## α-cristobalite SiO2(101) with 4.9 single silanols per nm², reaction O-SiH2(NHtBu)* + H2O2 → O-SiH(NHtBu)(OH)* + H2O (oxidant's insertion; following O-H* + SiH2(NHtBu)2 → O-SiH2(NHtBu)* + tBuNH2; the grafted Si is bonded to one O of the surface), 1.63 nm² cell
r2SCAN+rVV10 results
remark: not checked against measurements
activation barrier (from the adsorbed state): 1.13 eV
transition-state energy (relative to the separated reactants): 0.37 eV
reverse barrier (from the adsorbed products): 5.92 eV